CoSeBr (space group Pmmn), nanosheet, number of layers: 1 / DFT (LDA) / average DOS within approximately ±0.2 eV of the Fermi level: 0.402 states/eV per atom / highest spin magnetic moment among all atomic sites: 0.000 μ_B
Cd<sub>3</sub>SSe<sub>2</sub>(010) surface (space group Cc), 6.4 Å thick / DFT-r2SCAN / conduction band minimum below the vacuum level: 3.98 eV
Cu4Cd2TiSnSe4Te4 (space group Amm2) / HSEsol / theoretical band gap: 0.87 eV
ordered In<sub>0.125</sub>Ga<sub>0.875</sub>P<sub>0.875</sub>As<sub>0.125</sub> (space group Cm) / TASK / theoretical width of the largest electronic gap close to E<sub>F</sub>: 2.290 eV / theoretical energy gap between occupied and unoccupied states: 2.290 eV